When the gas-phase reaction Co(MeCp)(C2H4)2 → Co(C2H4)2 + MeCp is calculated with CCSD(T)//PBE0-D3(BJ) (remark: not checked against measurements; a large T1 diagnostic; the program warned about an electronic state), the bond dissociation energy at 298 K (as an enthalpy) is 345.0 kJ mol⁻¹.